crystal	case	functional	remark	result
wurtzite AlN with La on 4.17% of the cation sites	stress-free, one quasi-random Al46La2N48 cell, single domain	LDA	not checked against measurements	piezoelectric constant e33 1.71 C/m²; piezoelectric constant e31 -0.65 C/m²; piezoelectric constant e15 -0.47 C/m²; piezoelectric constant e31,f of a clamped film -1.21 C/m²
wurtzite AlN co-doped with Ca (8.33% of cation sites) and Ta (4.17% of cation sites)	zero external stress, random alloy modelled by one Al42Ca4Ta2N48 SQS, no domain walls	LDA	not checked against measurements	piezoelectric constant e33 1.86 C/m²; piezoelectric constant e31 -0.65 C/m²; piezoelectric constant e15 -0.37 C/m²; piezoelectric constant e31,f of a clamped film -1.44 C/m²
Sc,H-codoped polar orthorhombic HfO2 (Pca2₁) with Sc on 3.12% of cation sites and H on 1.56% of anion sites	fully relaxed (zero stress), one Hf31ScO63H SQS realization, single ferroelectric domain, Voigt axes 1 ∥ long lattice vector and 3 ∥ P counted from fluorite	r²SCAN+rVV10	not checked against measurements	piezoelectric constant e33 -1.32 C/m²; piezoelectric constant e31 -1.51 C/m²; piezoelectric constant e32 -1.42 C/m²; piezoelectric constant e15 -0.23 C/m²; piezoelectric constant e24 0.60 C/m²
Pca2_1 Hf0.5Zr0.5O2:Ca with 3.12% Ca on the cation sublattice and 1.56% compensating plus 3.12% uncompensated V_O on the O sublattice	fully relaxed (zero stress), one Zr16Hf15CaO61 SQS realization, single ferroelectric domain, Voigt axes 1 ∥ long lattice vector and 3 ∥ P counted from fluorite	r²SCAN+rVV10	not checked against measurements	piezoelectric constant e33 -1.22 C/m²; piezoelectric constant e31 -1.12 C/m²; piezoelectric constant e32 -1.37 C/m²; piezoelectric constant e15 -0.06 C/m²; piezoelectric constant e24 0.70 C/m²
o-HfO2 (Pca2₁, polar)	single-domain (001) epitaxial film at +1% in-plane biaxial strain, 1 ∥ long axis, 3 ∥ polarization defined relative to the fluorite phase	r²SCAN	not checked against measurements	piezoelectric constant e33 -1.62 C/m²; piezoelectric constant e31 -2.45 C/m²; piezoelectric constant e32 -1.59 C/m²; piezoelectric constant e15 -0.45 C/m²; piezoelectric constant e24 0.54 C/m²
wurtzite AlN co-doped with Ca (4.17% of cation sites) and Si (4.17% of cation sites)	zero external stress, random alloy modelled by one Al44Ca2Si2N48 SQS, no domain walls	HSE	not checked against measurements	piezoelectric constant e33 1.50 C/m²; piezoelectric constant e31 -0.58 C/m²; piezoelectric constant e15 -0.34 C/m²; piezoelectric constant e31,f of a clamped film -1.05 C/m²
polar orthorhombic (Pca21) Hf0.5Zr0.5O2 with Y on 12.5% of the cation sites and Ta on 12.5% of the cation sites	stress-free, one quasi-random Hf12Zr12Y4Ta4O64 cell, single domain, axis 1 the long one and 3 along the polarization as counted from fluorite	GGA-PBEsol	not checked against measurements	piezoelectric constant e33 -1.55 C/m²; piezoelectric constant e31 -1.78 C/m²; piezoelectric constant e32 -1.59 C/m²; piezoelectric constant e15 -0.27 C/m²; piezoelectric constant e24 0.75 C/m²
wurtzite-type GaN containing O at 6.25% of anion sites and charge-balancing cation vacancies at 2.08% of cation sites	Ga47N45O3 supercell, zero stress, monodomain	GGA-PBEsol	not checked against measurements	piezoelectric constant e33 0.72 C/m²; piezoelectric constant e31 -0.46 C/m²; piezoelectric constant e15 -0.30 C/m²; piezoelectric constant e31,f of a clamped film -0.64 C/m²
wurtzite Al0.75Sc0.25N co-doped with Zn (8.33% of cation sites) and Hf (8.33% of cation sites)	zero external stress, random alloy modelled by one Al28Sc12Hf4Zn4N48 SQS, no domain walls	HSE	not checked against measurements	piezoelectric constant e33 2.59 C/m²; piezoelectric constant e31 -0.70 C/m²; piezoelectric constant e15 -0.26 C/m²; piezoelectric constant e31,f of a clamped film -2.38 C/m²
wurtzite AlN co-doped with Mg (8.33% of cation sites) and Zr (8.33% of cation sites)	(0001) film, -1% biaxial strain, one Al40Mg4Zr4N48 SQS, single-domain	r²SCAN	not checked against measurements	piezoelectric constant e33 1.64 C/m²; piezoelectric constant e31 -0.70 C/m²; piezoelectric constant e15 -0.39 C/m²; piezoelectric constant e31,f of a clamped film -1.27 C/m²
Zn0.67Mg0.33O (wurtzite), Sn content 2.08% of cation sites, compensating cation vacancies 2.08% of cation sites	zero external stress, random alloy modelled by one Zn30Mg16SnO48 SQS, no domain walls	GGA-PBEsol	not checked against measurements; linear only in small strains; functionals disagree widely	piezoelectric constant e33 1.98 C/m²
ZnO (wurtzite), In content 12.5% of cation sites, compensating cation vacancies 6.25% of cation sites	zero external stress, random alloy modelled by one Zn39In6O48 SQS, no domain walls	HSE	not checked against measurements	piezoelectric constant e33 1.33 C/m²; piezoelectric constant e31 -0.39 C/m²; piezoelectric constant e15 -0.33 C/m²; piezoelectric constant e31,f of a clamped film -1.09 C/m²
Zr-doped Pca21 HfO2, 25% of cation sites, with (100)-layered dopants occupying adjacent cation planes in sequence	fully relaxed Hf24Zr8O64 supercell, single-domain, x_1 along the long axis and x_3 along P, with P referenced to fluorite	GGA-PBEsol	not checked against measurements	piezoelectric constant e33 -1.39 C/m²; piezoelectric constant e31 -1.53 C/m²; piezoelectric constant e32 -1.50 C/m²; piezoelectric constant e15 -0.23 C/m²; piezoelectric constant e24 0.71 C/m²
AlN (wurtzite), Si content 6.25% of cation sites, compensating cation vacancies 2.08% of cation sites	(0001) film, -2% biaxial strain, one Al44Si3N48 SQS, single-domain	GGA-PBEsol	not checked against measurements	piezoelectric constant e33 1.25 C/m²; piezoelectric constant e31 -0.73 C/m²; piezoelectric constant e15 -0.50 C/m²; piezoelectric constant e31,f of a clamped film -1.06 C/m²
wurtzite AlN with Zn on 16.7% of the cation sites and Si on 16.7% of the cation sites	(0001) film at +3% biaxial strain, one quasi-random Al32Zn8Si8N48 cell, single domain	r²SCAN+rVV10	not checked against measurements	piezoelectric constant e33 1.76 C/m²; piezoelectric constant e31 -0.31 C/m²; piezoelectric constant e15 -0.11 C/m²; piezoelectric constant e31,f of a clamped film -0.88 C/m²
wurtzite GaN containing 8.33 at.% scandium relative to total cations	zero external stress, random alloy modelled by one Ga44Sc4N48 SQS, no domain walls	GGA-PBEsol	not checked against measurements	piezoelectric constant e33 0.95 C/m²; piezoelectric constant e31 -0.46 C/m²; piezoelectric constant e15 -0.29 C/m²; piezoelectric constant e31,f of a clamped film -0.75 C/m²
wurtzite GaN with Ca on 25% of the cation sites and Si on 25% of the cation sites	stress-free, one quasi-random Ga24Ca12Si12N48 cell, single domain	HSE	not checked against measurements	piezoelectric constant e33 1.22 C/m²; piezoelectric constant e31 -0.33 C/m²; piezoelectric constant e15 -0.21 C/m²; piezoelectric constant e31,f of a clamped film -0.81 C/m²
wurtzite AlN co-doped with Zn (8.33% of cation sites) and Hf (8.33% of cation sites)	(0001) film, 0% biaxial strain, one Al40Zn4Hf4N48 SQS, single-domain	r²SCAN	not checked against measurements	piezoelectric constant e33 1.70 C/m²; piezoelectric constant e31 -0.64 C/m²; piezoelectric constant e15 -0.29 C/m²; piezoelectric constant e31,f of a clamped film -1.24 C/m²
wurtzite AlN co-doped with Zn (4.17% of cation sites) and Ti (4.17% of cation sites)	zero external stress, random alloy modelled by one Al44Zn2Ti2N48 SQS, no domain walls	GGA-PBEsol	not checked against measurements	piezoelectric constant e33 1.62 C/m²; piezoelectric constant e31 -0.61 C/m²; piezoelectric constant e15 -0.31 C/m²; piezoelectric constant e31,f of a clamped film -1.16 C/m²
wurtzite Al0.67Sc0.33N with Zn on 2.08% of the cation sites and O on 2.08% of the anion sites	zero external stress, random alloy modelled by one Al31Sc16ZnN47O SQS, no domain walls	GGA-PBEsol	not checked against measurements	piezoelectric constant e33 2.98 C/m²; piezoelectric constant e31 -0.80 C/m²; piezoelectric constant e15 -0.26 C/m²; piezoelectric constant e31,f of a clamped film -3.09 C/m²
anion-substituted WZ Al0.67Sc0.33N ([As] = 4.17% of anions)	zero external stress, random alloy modelled by one Al32Sc16N46As2 SQS, no domain walls	LDA	not checked against measurements	piezoelectric constant e33 2.22 C/m²; piezoelectric constant e31 -0.66 C/m²; piezoelectric constant e15 -0.29 C/m²; piezoelectric constant e31,f of a clamped film -1.88 C/m²
polar Pca2₁ ZrO2 containing Er on 6.25% of cation sites together with compensating O-site vacancies on 1.56% of O sites	(111)-oriented film, ε = 0% (biaxial), one Zr30Er2O63 special quasirandom structure, monodomain, x1 along the long cell axis, x3 along P referenced to fluorite	r²SCAN	not checked against measurements	piezoelectric constant e33 -1.21 C/m²; piezoelectric constant e31 -1.47 C/m²; piezoelectric constant e32 -1.70 C/m²; piezoelectric constant e15 -0.21 C/m²; piezoelectric constant e24 0.72 C/m²
wurtzite AlN containing 16.7 at.% antimony relative to total cations	zero external stress, random alloy modelled by one Al40Sb8N48 SQS, no domain walls	GGA-PBEsol	not checked against measurements; the gap is narrow, which makes responses unsure	piezoelectric constant e33 0.97 C/m²; piezoelectric constant e31 -0.23 C/m²; piezoelectric constant e15 -0.20 C/m²; piezoelectric constant e31,f of a clamped film -0.53 C/m²
polar Pca2₁ Hf0.5Zr0.5O2 containing Ga on 12.5% of cation sites together with compensating O-site vacancies on 3.12% of O sites	(001)-oriented film, ε = -2% (biaxial), one Hf14Zr14Ga4O62 special quasirandom structure, monodomain, x1 along the long cell axis, x3 along P referenced to fluorite	LDA	not checked against measurements	piezoelectric constant e33 -1.42 C/m²; piezoelectric constant e31 -0.83 C/m²; piezoelectric constant e32 -2.48 C/m²; piezoelectric constant e15 -0.08 C/m²; piezoelectric constant e24 0.92 C/m²
wurtzite AlN with Ti on 2.08% of the cation sites and C on 2.08% of the anion sites	zero external stress, random alloy modelled by one Al47TiCN47 SQS, no domain walls	LDA	not checked against measurements	piezoelectric constant e33 1.68 C/m²; piezoelectric constant e31 -0.66 C/m²; piezoelectric constant e15 -0.34 C/m²; piezoelectric constant e31,f of a clamped film -1.19 C/m²
wurtzite Al0.75Sc0.25N with La on 8.33% of the cation sites	(0001) film at 0% biaxial strain, one quasi-random Al32Sc12La4N48 cell, single domain	GGA-PBEsol	not checked against measurements	piezoelectric constant e33 2.44 C/m²; piezoelectric constant e31 -0.67 C/m²; piezoelectric constant e15 -0.44 C/m²; piezoelectric constant e31,f of a clamped film -2.02 C/m²
polar Pca2₁ ZrO2 containing Tb on 6.25% of cation sites together with compensating O-site vacancies on 1.56% of O sites	fully relaxed (zero stress), one Zr30Tb2O63 SQS realization, single ferroelectric domain, Voigt axes 1 ∥ long lattice vector and 3 ∥ P counted from fluorite	r²SCAN	not checked against measurements	piezoelectric constant e33 -1.03 C/m²; piezoelectric constant e31 -1.12 C/m²; piezoelectric constant e32 -1.62 C/m²; piezoelectric constant e15 -0.10 C/m²; piezoelectric constant e24 0.82 C/m²
polar orthorhombic (Pca21) HfO2 with Sc on 12.5% of the cation sites and compensating vacancies on 3.12% of the O sites	(111) film at +2% biaxial strain, one quasi-random Hf28Sc4O62 cell, single domain, axis 1 the long one and 3 along the polarization as counted from fluorite	LDA	not checked against measurements	piezoelectric constant e33 -0.38 C/m²; piezoelectric constant e31 -0.58 C/m²; piezoelectric constant e32 -0.82 C/m²; piezoelectric constant e15 0.07 C/m²; piezoelectric constant e24 0.83 C/m²
polar Pca2₁ HfO2 containing La on 12.5% of cation sites together with compensating O-site vacancies on 3.12% of O sites	fully relaxed (zero stress), one Hf28La4O62 SQS realization, single ferroelectric domain, Voigt axes 1 ∥ long lattice vector and 3 ∥ P counted from fluorite	HSE	not checked against measurements; the polar phase is strongly distorted	piezoelectric constant e33 -0.09 C/m²; piezoelectric constant e31 -1.56 C/m²; piezoelectric constant e32 -1.30 C/m²; piezoelectric constant e15 -0.12 C/m²; piezoelectric constant e24 0.55 C/m²
wurtzite GaN co-doped with Mg (33.3% of cation sites) and Ta (16.7% of cation sites)	zero external stress, random alloy modelled by one Ga24Mg16Ta8N48 SQS, no domain walls	r²SCAN	not checked against measurements	piezoelectric constant e33 1.62 C/m²; piezoelectric constant e31 -0.39 C/m²; piezoelectric constant e15 -0.18 C/m²; piezoelectric constant e31,f of a clamped film -1.16 C/m²
titanium-doped Hf0.5Zr0.5O2 in the polar Pca2_1 phase, Ti on 6.25% of cation sites	(001)-oriented film, ε = 0% (biaxial), one Hf15Zr15Ti2O64 special quasirandom structure, monodomain, x1 along the long cell axis, x3 along P referenced to fluorite	LDA	not checked against measurements	piezoelectric constant e33 -1.70 C/m²; piezoelectric constant e31 -1.62 C/m²; piezoelectric constant e32 -1.71 C/m²; piezoelectric constant e15 -0.28 C/m²; piezoelectric constant e24 0.80 C/m²
wurtzite GaN co-doped with Mg (8.33% of cation sites) and Ge (8.33% of cation sites)	zero external stress, random alloy modelled by one Ga40Mg4Ge4N48 SQS, no domain walls	r²SCAN+rVV10	not checked against measurements	piezoelectric constant e33 0.82 C/m²; piezoelectric constant e31 -0.44 C/m²; piezoelectric constant e15 -0.31 C/m²; piezoelectric constant e31,f of a clamped film -0.66 C/m²